Calculated properties

With DFT-HSE06, we obtain for substitutional Zr on an Al site near the amorphous ZrO2/amorphous Al2O3 interface (0.8 Å from interface 1 in a-Al2O3, coordinated by 5 O) (remark: one site in one model; shallow levels aren't counted; includes a wider rearrangement of the stack) a stable charge state q at EF = EV (amorphous ZrO2) of 1 e and a thermodynamically stable charge state for EF at the a-ZrO2 CBM of -1 e.